Sc2RuFeO6 (space group Pmm2) by r²SCAN (remark: doubtful) => total magnetic moment per atom 0.33 μ_B/atom